formula	symmetry	case	theory	remark	result
clean (111) surface of aluminum	-	surface Al atom (bonded to 6 Al, and to F of the adsorbate; 0.4 Å above the adsorbate-free surface's top heavy atom; one of 2 alike) beside reacted F2 (split into 2 × F (on Al)), adsorption density 0.91 nm⁻²	r2SCAN+rVV10	other products may be lower	shortest Al–Al bond length 2.85 Å; largest bonded Al–Al distance 2.87 Å; Al–F bond length to the adsorbate 1.68 Å
single Zn atom adsorbed on clean AlN(10-10)	-	-	transition-state theory on HSE06//r2SCAN+rVV10 with r2SCAN+rVV10's prefactor	the same calculation in r2SCAN+rVV10 missed its lab check on barriers	per-path rate constant for hopping in the direction with the second-lowest barrier at 25 °C 89 s⁻¹; per-path rate constant for hopping in the direction with the second-lowest barrier at 100 °C 18000 s⁻¹; per-path rate constant for hopping in the direction with the second-lowest barrier at 250 °C 7.5e+06 s⁻¹; per-path rate constant for hopping in the direction with the second-lowest barrier at 400 °C 2.1e+08 s⁻¹
a 3-atom Mn cluster on hydroxylated monoclinic HfO2(-111), with 2.3 terminal OH and 2.3 bridging OH per nm²	-	lowest form found, unreacted with the surface	rev-vdW-DF2	the same calculation in r2SCAN+rVV10 missed its lab check; may include a change of the surface itself	detachment energy of one atom to an isolated adatom 0.86 eV
clean monoclinic ZrO2(-111) slab	-	F atom (bonded to 3 Zr of the surface) of reacted CF2 (split into CF (on O and Zr) and F (on Zr)), adsorption density 0.75 nm⁻²	r2SCAN ΔSCF on r2SCAN+rVV10 geometries	not checked against measurements; other products may be lower	F 1s core-level shift (CLS) from the line of F bound to C in gas-phase CF2 -6.51 eV; initial-state component of the F 1s binding energy shift with respect to F bound to C in gaseous CF2 -3.77 eV; final-state relaxation contribution to the F 1s chemical shift from fluorine bonded to carbon in the free CF2 molecule -2.74 eV
a-InGaZnO (In:Ga:Zn = 3:1:1)	-	Ga atom (bonded to 4 O at 1.82 to 1.98 Å), no defects, quench #5	r2SCAN with semicore states	such values missed their lab check; a learned potential made the glass	⁷¹Ga QCC (C_Q) 28.2 MHz
CuAu-I ordered In0.5Ga0.5As	P-4m2	pair made of a Ga vacancy defect and S replacing As, ordered phase of the alloy, minimum-energy defect configuration at each q	DD-r2SCAN	not checked against measurements	acceptor level (0/1-) above Ev 0.06 eV; shift per unit pressure of the (0/-1) defect level measured from the valence band edge, ET − EV -20 meV/GPa; pressure derivative of the (0/-1) level depth below the conduction-band minimum 120 meV/GPa
α-cristobalite SiO2(101) slab with single (Q3) silanols at a coverage of 4.9 nm⁻²	-	O atom (in C4H12NO3Si; bonded to 2 O; accepting an H bond from O) of the adsorbed product of the step O-SiH2(NHtBu)* + O3 → O-SiH(NHtBu)(OOOH)* (earlier: SiH2(NHtBu)2 binds at O-H and loses NHtBu as tBuNH2), adsorption density 0.61 nm⁻²	HSE06 ΔSCF on r2SCAN+rVV10 geometries	not checked against measurements; the product may have lower forms; less sure, as electrons probably drifted into a level that the hole pulls down	O 1s CLS vs. O bonded to 2 O in gas-phase O3 -6.34 eV
hydroxylated alpha-Al2O3 (0001) carrying 15.3 × 10¹⁴ bridging OH/cm²	-	gain peak (mostly the antisymmetric C-H stretch of CH3 bonded to Al) in the infrared difference spectrum (after less before, reacting groups only, field normal to the surface, 20 cm-1 line width) of the step O-SiMe3* + AlMe3 → O-AlMe2* + SiMe4 (earlier: SiMe3(NMe2) binds at O-H and loses NMe2 as HNMe2), 1.4 nm² supercell	r2SCAN+rVV10	not checked against measurements; the product may have lower forms	IR intensity increase ΔI per cell, as one line of the same peak height 26 km/mol
CaF2	Fm-3m	Y on Ca's site, net spin 1 μB at charge 0 and 0 μB at charge -1, in a metastable form at charge 0	r²SCAN	one charge is never the lowest (negative U); such values missed their lab check	E_rel (q = 0, from the q = -1 geometry) 1.33 eV; dimensionless Huang–Rhys coupling constant S for the defect relaxing in charge state 0 from its charge -1 geometry 34; effective vibrational quantum ħΩ at charge 0 along the generalized coordinate Q between charge states 0 and -1 31 meV; E_rel (q = -1, from the q = 0 geometry) 1.22 eV; dimensionless Huang–Rhys coupling constant S for the defect relaxing in charge state -1 from its charge 0 geometry 30; effective vibrational quantum ħΩ at charge -1 along the generalized coordinate Q between charge states 0 and -1 31 meV
otherwise H-covered Si(001)-2×1	-	reaction CH3* + H* → CH4(g) (recombinative desorption) at facing atoms of two dimer rows (Si-CH3 and Ge-H), 2.36 nm² cell	rev-vdW-DF2//r2SCAN+rVV10	r2SCAN+rVV10 missed its lab check on barriers	reaction barrier 2.44 eV; reverse barrier height measured from the adsorbed product state 0.76 eV
amorphous In-Ga-Zn oxide (In:Ga:Zn = 5:1:3)	-	O atom (bonded to 2 In and 2 Zn; 3.35 Å from the defect) at an O vacancy holding one H (charge -1; as H on metal; the missing O was bonded to 2 In and 2 Zn; nearest metals In at 1.7 Å, In at 2.0 Å, Zn at 2.3 Å, Zn at 2.9 Å and Ga at 3.6 Å)	HSE06 on r2SCAN geometries	such values missed their lab check; a learned potential made the glass; it may ionize in a larger cell; metals trap two of the electrons, and in HSE06 such forms are almost never as stable as charge +1	¹⁷O QCC (C_Q) -1.04 MHz
α-gallium(III) oxide	-	Hf replacing Ga, q = +1	r2SCAN + T-matrix	not checked against measurements; the defect's scattering is probably a little low; a charged defect's resonance can depend on the cell's size	lowest phonon resonance frequency (sharp or broad resonance) in the scattering phase shifts 3.2 THz
polar orthorhombic (Pca2_1) HfO2, Mg on 3.12% of cation sites, compensating O vacancies on 1.56% of O sites, uncompensated O vacancies on 1.56% of O sites	-	relaxed lattice parameters and positions (zero stress), one Hf31MgO62 SQS, no configurational averaging	r²SCAN	not checked against measurements	isotropic aggregate bulk modulus, (KV + KR)/2 212 GPa; Hill-averaged shear modulus 109 GPa
one Na atom on free-standing pristine monolayer 1H-WSe2, at 4% biaxial tension	-	where it lands	r2SCAN+rVV10	-	net atomic charge of Na from Bader analysis 0.90 e; closest Na–Se distance 2.87 Å
a-Si3N4 surface (4.3 NH2 nm⁻², 4.3 NH nm⁻²)	-	band of the scissor of NH2 bonded to Si (mixed with the scissor of NH2 bonded to Hf and Si; 3 modes per cell) at the reacting site after the step N-H* + HfCl4 → N-HfCl3* + HCl, 1.2 nm² supercell	r2SCAN+rVV10	such values missed their lab check in r2SCAN+rVV10; one small patch, and a learned potential made the glass; the product may have lower forms	minimum harmonic wavenumber among the band's modes 1528 cm⁻¹; upper end of the band's harmonic frequency range 1555 cm⁻¹; ν̃_harm (E ⊥ surface) 1538 cm⁻¹; harmonic frequency for in-plane polarization 1533 cm⁻¹
c-boron nitride	-	Co replacing B, charge 0, spin 1, about Cs symmetry, nucleus: B with 4 N at 1.53 to 1.58 Å, 2.6 Å from the atom with the most spin, mean of 2 alike	HSE06	the sign means little, as η is near 1	boron-11 quadrupole coupling constant (QCC) 0.22 MHz; quadrupolar asymmetry parameter ηQ 0.99
gas-phase dissociative ionization e⁻ + VCl3(NHtBu) → VCl3 + NHtBu⁺ (rearranged) + 2 e⁻	-	-	B2GP-PLYP-D3(BJ)//ωB97X-D3(BJ)	not checked against measurements; spin-contaminated	0 K thermochemical limit for the reaction 7.45 eV
gaseous SiF3(OMe)	-	name: trifluoro(methoxy)silane	G0W0@ωB97X-D3(BJ)//ωB97X-D3(BJ)	-	ionisation energy of occupied level 1, counted from the highest, degenerate levels grouped 12.5 eV; ionisation energy of occupied level 2, counted from the highest, degenerate levels grouped 13.0 eV; ionisation energy of occupied level 3, counted from the highest, degenerate levels grouped 15.8 eV; ionisation energy of occupied level 4, counted from the highest, degenerate levels grouped 16.0 eV; ionisation energy of occupied level 5, counted from the highest, degenerate levels grouped 16.8 eV; ionisation energy of occupied level 6, counted from the highest, degenerate levels grouped 16.9 eV
bare (100) surface of TiN	-	ordered monolayer of the sulfonic acid C10H5F17O3S (R-SO3H → RSO3* + ½ H2, R = 1H,1H,2H,2H-perfluorodecyl), grafting density 2.8 molecules/nm², 1 per simulation cell	optB88-vdW on rev-vdW-DF2 geometries	not checked against measurements	reaction energy per molecule relative to the uncoated surface and gas-phase molecules (negative = favorable) -4.04 eV
the aqueous cleavage of the Ta-N bond of TaO(OH)2-NHTaO(OH)2 (a cluster model of the oxidised surface of a nitride of Ta) by water	-	3 further explicit waters, in pure water, hydrolysis	PBE0-D3(BJ)/SMD//B3LYP-D4	this method missed its lab check; the metal has fewer neighbors than in many solids, so may react far more easily than its film; the metal may hold too few waters; ωB97M-V's barriers on metals are below measured ones; forms with a further bridge, which can be much lower, were left out	ΔG‡ at 25 °C (maximum rise in G from the reactants or any prior minimum) 39.8 kJ/mol; log₁₀(k_TST/s⁻¹) per bond (pure H₂O, 25 °C) 5.8
TiO2 in non-crystalline form	-	reaction Ti-O + H2S → Ti-SH + H-O of one molecule with one Ti-O bond, at one 2.08 Å bond picked for a low transition state and for a low product, with the attacked Ti bonded to 5 O, and the leaving O to 2 Ti at an angle of 143° to the bond, in the product	r2SCAN+rVV10	a learned potential made the glass; other bonds change too; the attacked bond doesn't fully break	Ti···O separation of the attacked centre and the leaving atom 2.31 Å; separation between the Ti under attack and the incoming molecule's S 2.61 Å; S(molecule)–H(transferred) distance 3.07 Å; distance of the transferred hydrogen atom from the leaving oxygen atom 0.99 Å
ordered Hf0.5Zr0.5O2	Pc	pair made of Ti replacing Hf and C replacing O, polar orthorhombic phase, Hf and Zr in alternate (001) planes, charge +2, on the O site with 2 Hf at 2.04 to 2.13 Å and 1 Zr at 2.17 Å, atom: C with 2 O at 1.46 to 1.48 Å, 1 Ti at 1.98 Å and 1 Hf at 2.32 Å, part of the defect	PBEsol ΔSCF on r2SCAN geometries	such values missed their lab check	C 1s XPS chemical shift vs. C on the O site (q = -2) 5.20 eV
Zn-doped monoclinic Hf0.5Zr0.5O2 (P21/c) with Zn on 3.12% of cation sites and charge-compensating vacancies on 1.56% of O sites	-	on a (111) polar-phase template at +2% epitaxial strain, in its own energetically favored orientation, one Zr16Hf15ZnO63 quasirandom configuration	r2SCAN+rVV10	-	volume per cation site 33.58 Å3; average in-plane stress (positive = tensile, negative = compressive) -1.7 GPa
initially bare W(110) after adding 14.2 F per nm²	-	one impact of a neutral 25 eV Ar atom, perpendicular impact 0.1 Å from the topmost atom (F), trajectory 0.08 Å from F at +1.6 Å relative to the top and 1.37 Å from W at the top, substrate T = 0 K	r2SCAN molecular dynamics	one trajectory, not a mean	largest depth attained by Ar along the inward normal from the uppermost host atom (negative above it) -2.31 Å; r_min(projectile–F) over the trajectory 1.52 Å; r_min(projectile–W) over the trajectory 2.82 Å; maximum recoil energy of any W target atom 7.25 eV; maximum recoil energy of any F target atom 9.29 eV
gaseous MnCp(C2H4)(CO)2⁻	-	doublet, in loosely held pieces, anion of: dicarbonyl(cyclopentadienyl)(ethylene)manganese	r2SCAN-D4//ωB97X-D3(BJ)	-	electronic energy of the S = 3/2 state relative to the S = 1/2 state 0.68 eV
cleavage of N2O* into N2* and O* on the (111) face of iridium predosed with 2.5 Me-amd per square nanometre	-	1.61 nm² cell, Me-amd: N,N'-dimethylacetamidinate	optB88-vdW//rev-vdW-DF2	the same calculation in rev-vdW-DF2 missed its lab check on clean surfaces' barriers; the clean surface's cell may differ in width	ΔΔE_TS (covered − clean, each vs. gas phase) -0.54 eV
am-InGaZnO4	-	O atom (of those within 4 Å) whose 1s level changes most at an O vacancy holding one H (charge -1; with two electrons trapped on metals)	r2SCAN ΔSCF	not checked against measurements; a learned potential made the glass; without the cell's charged background, about 0.2 eV higher per unit of positive charge; most sites may ionize in a larger cell; some sites aren't minima in HSE06; some sites include a lasting rearrangement of the glass; most sites are probably less stable than at charge +1	O 1s BE shift vs. the defect-free film's O mean (average of 66 sites) -0.38 eV; O 1s core-level shift (CLS) from the mean O 1s BE of the defect-free film, minimum across 66 sites -1.25 eV; maximum ΔEB(O 1s) over 66 sites, referenced to the mean for O in the defect-free film 0.90 eV; O 1s core-level shift (CLS) from the mean O 1s binding energy of the defect-free film, averaged over the 6 sites with 2 Ga and 1 Zn nearest neighbours -0.21 eV; O 1s core-level shift (CLS) from the mean O 1s binding energy of the defect-free film, averaged over the 5 sites with 1 Ga and 2 Zn nearest neighbours -0.60 eV; O 1s core-level shift (CLS) from the mean O 1s binding energy of the defect-free film, averaged over the 9 sites with 2 In and 1 Ga nearest neighbours -0.28 eV
wurtzite gallium(III) nitride	-	pair made of a F interstitial defect and Sn replacing Ga, charge +1, spin 1/2, about C1 symmetry, nucleus: Ga with 4 N at 1.95 to 1.96 Å, 2.68 Å from the atom with the most spin	r2SCAN on HSE06 geometries	-	⁶⁹Ga quadrupolar coupling constant CQ -2.89 MHz; site spin magnetisation (Voronoi-cell integration) -0.003 electrons
amorphous In-Zn oxide (In:Zn = 1:5)	-	O atom (neighbours Zn at 1.96 Å (which has 4 O), Zn at 2.00 Å (4 O), Zn at 2.12 Å (4 O), In at 2.24 Å (6 O)), defect-free, quenched sample 6, 1 eV broadening, energy scale calibrated to ZnO's measured peak	r2SCAN with a full core hole	such values missed their lab check; a learned potential made the glass	oxygen K-edge XAS onset (0.25 Mb cross-section threshold) 531.43 eV; normalized first moment of the O K-edge XAS spectrum over 528–548 eV 538.38 eV; O K-edge XAS peak position (1st of 2 peaks) 533.4 eV; O K-edge NEXAFS peak energy (2nd peak out of 2) 538.9 eV
Si–N bond-breaking reaction between H2PO4⁻ and a cluster mimicking silicon nitride (Si(NH2)(OH)2-NH2) under aqueous conditions	-	microsolvated by 3 extra waters, 1 mol/L etchant, associative route	r2SCAN-D4/SMD//B3LYP-D4	this method missed its lab check	G_rel of the reactant complex (RC) at 25 °C, with the infinitely separated reactants set to zero -4.9 kJ/mol; G(TS1) − G(separated reactants) for Si–O formation at 25 °C 16.9 kJ/mol; Gibbs free energy of the first intermediate (adduct) relative to the separated reactants at 25 °C 10.3 kJ/mol; TS2 free energy referenced to the free reactants (H-transfer step, T = 25 °C) 8.4 kJ/mol; relative Gibbs energy of the adduct INT2 (25 °C, separated reactants as zero) -35.0 kJ/mol; TS3 free energy vs. free reactants (Si-N bond rupture, 25 °C) -22.5 kJ/mol
vanadium on Mo's site beside O on Te's site in free-standing monolayer 2H-MoTe2	-	-	dielectric-dependent range-separated hybrid r2SCAN	a charge is only barely stable	highest thermodynamically stable charge state 1 e; most negative thermodynamically stable charge -1 e
dititanium nitride	P42/mnm	one B atom captured by the Ti monovacancy, boron with 1 N in its first coordination shell	r²SCAN	-	B vibrational energy ħω (lowest of three modes, frozen host lattice) 55 meV; energy quantum of the second-highest of the three localised boron vibrations with the host held fixed 57 meV; energy of the highest of the three local vibrational modes of B in a frozen host lattice 78 meV